Computed values

monoclinic ZrO2 (space group P21/c), Mg on Zr's site next to N on O's site, charge +2, spin 1/2, on the O site with 3 Zr at a mean 2.09 Å, about C1 symmetry, nucleus: Zr with 6 O at 2.00 to 2.30 Å and 1 N at 2.63 Å, 2.63 Å from the atom with the most spin by HSE06 (remark: the isotropic part lacks core polarization) => ⁹¹Zr anisotropic hyperfine coupling constant b (A∥ = a + 2b) -2.94 MHz